the gas-phase abstraction Rh(EtCp)(cod) + H → Rh(cyclo[C(CH2CH2)CHCHCHCH])(cod) + H2 (cod: 1,5-cyclooctadiene) was studied in ωB97X-D3(BJ), where its reaction entropy change ΔS at 298 K and a pressure of 1 bar equals 28.2 J/(mol K) and its ΔZPVE from reactants to products equals -13.7 kJ/mol. the protolytic ligand substitution of ReF6(g) with (CH3)3CNH2(g) that produces Re((CH3)3CNH)F5(g) and releases HF(g) was studied in ωB97X-D3(BJ), where its reaction entropy change ΔS at 298 K and a pressure of 1 bar equals -26.8 J/(mol K) and its ΔZPVE from reactants to products equals -3.7 kJ/mol. the gas-phase ligand exchange Cu(dmap)2 + Al(CH3)2Cl → Cu(dmap)Cl + Al(dmap)(CH3)2 (dmap: 1-dimethylamino-2-propoxide) was studied in ωB97X-D3(BJ), where its reaction entropy change ΔS at 298 K and a pressure of 1 bar equals 6.8 J/(mol K) and its ΔZPVE from reactants to products equals 4.1 kJ/mol. the gas-phase protolysis Rh(C2H4)2(acac) + HBr → Rh(C2H4)2Br + Hacac (Hacac: acetylacetone (enol), acac: acetylacetonate) was studied in ωB97X-D3(BJ), where its reaction entropy change ΔS at 298 K and a pressure of 1 bar equals 55.4 J/(mol K) and its ΔZPVE from reactants to products equals 9.9 kJ/mol. Within ωB97X-D3(BJ), the homogeneous gas-phase protolytic reaction between NiClF and HF producing NiF2 and HCl is found to have a reaction entropy change ΔS at 298 K and a pressure of 1 bar of -5.1 J/(mol K) and a ΔZPVE from reactants to products of -4.4 kJ/mol. Within ωB97X-D3(BJ), RuOF4 + SiH(CH3)3 → RuH(O)F3 + SiF(CH3)3 (gas-phase ligand exchange) (remark: a species has a lower, rearranged form) is found to have a reaction entropy change ΔS at 298 K and a pressure of 1 bar of 16.6 J/(mol K) and a ΔZPVE from reactants to products of 0.1 kJ/mol. Within ωB97X-D3(BJ), ScH2Cl + AlH3 → ScH3 + AlH2Cl (gas-phase ligand exchange) is found to have a reaction entropy change ΔS at 298 K and a pressure of 1 bar of -1.2 J/(mol K) and a ΔZPVE from reactants to products of -2.1 kJ/mol. the gas-phase oxidative addition Pt(CH3)2(cod) + Cl2 → Pt(CH3)2(cod)Cl2 (cod: 1,5-cyclooctadiene) was studied in ωB97X-D3(BJ) (remark: a species has a lower, rearranged form; a species has a lower isomer), where its reaction entropy change ΔS at 298 K and a pressure of 1 bar equals -162.0 J/(mol K) and its ΔZPVE from reactants to products equals 14.0 kJ/mol. Within ωB97X-D3(BJ), the gas-phase protolysis NbH3Cp2 + HCOOH → NbH2(HCOO)Cp2 + H2 is found to have a reaction entropy change ΔS at 298 K and a pressure of 1 bar of -52.0 J/(mol K) and a ΔZPVE from reactants to products of -17.1 kJ/mol. the gas-phase protolysis Pt(acac)2 + (CH3)2NNH2 → Pt(CH3N(CH3)NH)(acac) + Hacac (Hacac: acetylacetone (enol), acac: acetylacetonate) was studied in ωB97X-D3(BJ), where its reaction entropy change ΔS at 298 K and a pressure of 1 bar equals 24.9 J/(mol K) and its ΔZPVE from reactants to products equals -1.2 kJ/mol. the gas-phase reaction HfCp2Cl2 + SiH3OH → Hf(OSiH3)CpCl2 + CpH (second reactant: a molecular model of a lone silanol, in its smallest model; surface modeled: silica) was studied in ωB97X-D3(BJ), where its reaction entropy change ΔS at 298 K and a pressure of 1 bar equals 28.8 J/(mol K). Within ωB97X-D3(BJ), the gas-phase protolysis Ni(CH2CHCH2)Cp + CH3CH2OH → Ni(CH3CH2O)Cp + CH3CHCH2 is found to have a reaction entropy change ΔS at 298 K and a pressure of 1 bar of 42.8 J/(mol K) and a ΔZPVE from reactants to products of -3.6 kJ/mol. the gas-phase abstraction W((CH3)3CN)2(N(CH3)2)2 + H → W((CH3)3CN)2(CH3NCH2)(N(CH3)2) + H2 was studied in ωB97X-D3(BJ), where its reaction entropy change ΔS at 298 K and a pressure of 1 bar equals 34.9 J/(mol K) and its ΔZPVE from reactants to products equals -11.8 kJ/mol. the gas-phase protonolysis Nb(N(CH3)2)5 + HCl → Nb(N(CH3)2)4Cl + HN(CH3)2 was studied in ωB97X-D3(BJ), where its reaction entropy change ΔS at 298 K and a pressure of 1 bar equals 65.2 J/(mol K) and its ΔZPVE from reactants to products equals 11.1 kJ/mol. the homogeneous gas-phase protolytic reaction between Ru(NH2)2Cl2 and NH3 producing Ru(NH2)3Cl and HCl was studied in ωB97X-D3(BJ), where its reaction entropy change ΔS at 298 K and a pressure of 1 bar equals -14.9 J/(mol K) and its ΔZPVE from reactants to products equals -8.7 kJ/mol. Within PBE0-D3(BJ), the gas-phase reaction LaCp2(OiPr) → LaCp2 + OiPr (remark: not checked against measurements) is found to have a molar reaction entropy Δ_rS_m at 298 K and 1 bar of 170 J/(mol K). Within ωB97X-D3(BJ), WH3(O)Cl + AlH3 → WH4(O) + AlH2Cl (gas-phase ligand exchange) is found to have a reaction entropy change ΔS at 298 K and a pressure of 1 bar of 16.9 J/(mol K) and a ΔZPVE from reactants to products of 0.8 kJ/mol. Rh(CH2CHCH2)3 + GeH4 → RhH(CH2CHCH2)2 + GeH3CH2CHCH2 (gas-phase ligand exchange) was studied in ωB97X-D3(BJ), where its reaction entropy change ΔS at 298 K and a pressure of 1 bar equals 61.3 J/(mol K) and its ΔZPVE from reactants to products equals -2.2 kJ/mol. the gas-phase reaction SnCp2 → SnCp + Cp was studied in PBE0-D3(BJ) (remark: not checked against measurements), where its molar reaction entropy Δ_rS_m at 298 K and 1 bar equals 186 J/(mol K). NbF5 + BBr3 → NbBrF4 + BBr2F (gas-phase ligand exchange) was studied in ωB97X-D3(BJ), where its reaction entropy change ΔS at 298 K and a pressure of 1 bar equals 17.0 J/(mol K) and its ΔZPVE from reactants to products equals 1.9 kJ/mol. Within ωB97X-D3(BJ), the protolytic ligand substitution of InCl3(g) with HN(CH3)2(g) that produces In(N(CH3)2)Cl2(g) and releases HCl(g) is found to have a reaction entropy change ΔS at 298 K and a pressure of 1 bar of -14.0 J/(mol K) and a ΔZPVE from reactants to products of -13.6 kJ/mol. Within ωB97X-D3(BJ), the oxidative addition Pt(CH3)2(CO)2(g) + HI(g) → PtH(CH3)2I(CO)2(g) (remark: the path may end in a higher isomer of the product) is found to have a reaction entropy change ΔS at 298 K and a pressure of 1 bar of -149.0 J/(mol K) and a ΔZPVE from reactants to products of 14.7 kJ/mol. the protolytic ligand substitution of InF3(g) with CH3CH(CH3)OH(g) that produces In(CH3CH(CH3)O)F2(g) and releases HF(g) was studied in ωB97X-D3(BJ), where its reaction entropy change ΔS at 298 K and a pressure of 1 bar equals -28.7 J/(mol K) and its ΔZPVE from reactants to products equals -6.4 kJ/mol. Within ωB97X-D3(BJ), Ru(CH2CHCH2)2(cod) + Si2H6 → Ru(CH2CHCH2)(SiH3)(cod) + SiH3CH2CHCH2 in the gas phase (cod = 1,5-cyclooctadiene) (cod: 1,5-cyclooctadiene) is found to have a reaction entropy change ΔS at 298 K and a pressure of 1 bar of 58.6 J/(mol K) and a ΔZPVE from reactants to products of -6.6 kJ/mol. Within ωB97X-D3(BJ), the gas-phase conversion of Cu(acac) into CuH(acac)(NH2) by oxidative addition of NH3 (acac: acetylacetonate) (remark: a species has a lower, rearranged form; a species is a high-lying triplet, not what would really form) is found to have a reaction entropy change ΔS at 298 K and a pressure of 1 bar of -119.1 J/(mol K) and a ΔZPVE from reactants to products of -11.1 kJ/mol. Within ωB97X-D3(BJ), the gas-phase protolysis SiH3N(CH3)2 + (CH3)2NNH2 → SiH3NHN(CH3)2 + HN(CH3)2 is found to have a reaction entropy change ΔS at 298 K and a pressure of 1 bar of -2.3 J/(mol K) and a ΔZPVE from reactants to products of -0.7 kJ/mol. the ligand-exchange reaction Cu(iPr-AMD) + Al(C2H5)3 → Cu(C2H5) + Al(iPr-AMD)(C2H5)2 in the gas phase (iPr-amd: N,N'-diisopropylacetamidinate) was studied in ωB97X-D3(BJ), where its reaction entropy change ΔS at 298 K and a pressure of 1 bar equals -18.1 J/(mol K) and its ΔZPVE from reactants to products equals 5.3 kJ/mol. Within ωB97X-D3(BJ), the gas-phase abstraction Rh(MeCp)(chd) + CH3 → Rh(cyclo[CH2CHCHCHCHCH])(MeCp) + CH4 (chd: 1,3-cyclohexadiene) is found to have a reaction entropy change ΔS at 298 K and a pressure of 1 bar of 5.5 J/(mol K) and a ΔZPVE from reactants to products of 4.2 kJ/mol. the gas-phase ligand exchange Rh(hfac)(CO)2 + Zn(C2H5)2 → Rh(C2H5)(CO)2 + Zn(C2H5)(hfac) (hfac: hexafluoroacetylacetonate) was studied in ωB97X-D3(BJ), where its reaction entropy change ΔS at 298 K and a pressure of 1 bar equals 6.0 J/(mol K) and its ΔZPVE from reactants to products equals -3.1 kJ/mol. the gas-phase oxidative addition Ru(cymene) + HF → RuH(cymene)F (cymene: p-cymene) was studied in ωB97X-D3(BJ) (ωB97X-V for some structures), where its reaction entropy change ΔS at 298 K and a pressure of 1 bar equals -157.6 J/(mol K) and its ΔZPVE from reactants to products equals 8.6 kJ/mol. B(CH3)3 + Zn(C2H5)2 → B(CH2CH3)(CH3)2 + Zn(C2H5)(CH3) (gas-phase ligand exchange) was studied in ωB97X-D3(BJ), where its reaction entropy change ΔS at 298 K and a pressure of 1 bar equals 8.0 J/(mol K). the homogeneous gas-phase protolytic reaction between ScCl3 and PH3 producing Sc(PH2)Cl2 and HCl was studied in ωB97X-D3(BJ), where its reaction entropy change ΔS at 298 K and a pressure of 1 bar equals 20.8 J/(mol K) and its ΔZPVE from reactants to products equals -7.2 kJ/mol.